- Co<sub>2</sub>CuAl (space group Fm-3m): HSE06 hybrid DFT calculated energy band gap 0.00 eV
- Mg<sub>2</sub>ZnC<sub>3</sub>N<sub>6</sub> (space group C2/m): DD-RSH-CAM calculated energy band gap 5.73 eV
- ordered Sn<sub>0.6</sub>Si<sub>0.3</sub>Ge<sub>0.1</sub> (space group R3m): r2SCANh calculated energy band gap 0.26 eV
- ScGa<sub>4</sub>AlP<sub>6</sub> (space group P3m1): r2SCAN+rVV10+SOC calculated energy band gap 1.24 eV
- Cd<sub>2</sub>Sn<sub>2</sub>S<sub>3</sub>Se (space group Cm): DFT (PBEsol) calculated energy band gap 0.00 eV
- Sr<sub>2</sub>AgGa (space group Fm-3m): r2SCAN-L calculated energy band gap 0.00 eV
- Pt7In (space group Fm-3m): r2SCAN meta-GGA calculated energy band gap 0.00 eV
- InGa<sub>2</sub>P<sub>3</sub> (space group I-4m2), under biaxial strain of +1.5% in the (001) plane: TASK calculated energy band gap 2.18 eV